Computed values

HSE gives TeMoO6 (P21/m) a calculated band gap of 0.0 eV.

r²SCAN predicts that RuMg (P4/mmm) (remark: without LO-TO splitting) has a highest zone-center phonon of 296 cm-1.